Calculated properties

When MgAl₅ [P6/mmm, no. 191] is calculated with r2SCAN+rVV10, the net magnetization is 0.00 μB/atom.
When MgPSe₂S [C2/m, no. 12] is calculated with HSE06, the calculated min. direct gap is 3.15 eV.
We ran r2SCAN on the (10-11) surface of Hf2ZnAl3 [P63/mmc] and found that its γ_surf is 1.95 J/m^2.
We ran r2SCAN on wurtzite-derived CdGeN₂ and found that its crystallographic density Dx is 6.74 g/cm³ and its cohesive energy (E_coh) is 3.74 eV/atom.